First-principles data

Formula, Case, Functional, Remark, Theoretical band gap (at the transition state) [eV]
Si-alloyed polar Pca2₁ HfO2 with Si on 6.25% of cation sites, "(111) film, in-plane biaxial strain +2%, a single quasi-random Hf30Si2O64 configuration, best (lowest) unconstrained path found for reversing P in 32 f.u.", HSE06 on r2SCAN+rVV10 geometries, the polar phase is strongly distorted, 6.09